- silver copper chromium fluoride AgCuCrF6 (C2/c): r2SCAN+U electric field gradient V_zz at Ag 3.24 ×10²¹ V/m², asymmetry parameter of the electric field gradient at Ag 0.79, electric field gradient V_zz at Cu 28.8 ×10²¹ V/m², asymmetry parameter of the electric field gradient at Cu 0.06, magnitude of C_Q(Cu) 153 MHz, highest Cu NQR frequency 76.6 MHz
- IrV2Te6 (C2/m): r²SCAN electric field gradient V_zz at V 4.21 ×10²¹ V/m², asymmetry parameter of the electric field gradient at V 0.05, magnitude of C_Q(V) 5.29 MHz, highest V NQR frequency 1.13 MHz
- Ta4ZnSiC2 (P-6m2): r²SCAN electric field gradient V_zz at Zn -8.23 ×10²¹ V/m², asymmetry parameter of the electric field gradient at Zn 0.00, magnitude of C_Q(Zn) 24.3 MHz, highest Zn NQR frequency 7.29 MHz, electric field gradient V_zz at Si -4.09 ×10²¹ V/m², asymmetry parameter of the electric field gradient at Si 0.00
- molybdenum iron arsenide MoFeAs (Pnma): r²SCAN electric field gradient V_zz at Mo -5.21 ×10²¹ V/m², asymmetry parameter of the electric field gradient at Mo 0.16, magnitude of C_Q(Mo) 2.77 MHz, highest Mo NQR frequency 0.828 MHz, electric field gradient V_zz at Fe 2.00 ×10²¹ V/m², asymmetry parameter of the electric field gradient at Fe 0.35